Calculated properties

| Compound | Symmetry | Case | Functional | net spin moment [Bohr magnetons per atom] |
|---|---|---|---|---|
| Co3Te4 | Fd-3m | (001) in-plane biaxial strain of +2% | DFT (PBE) | 0.0 |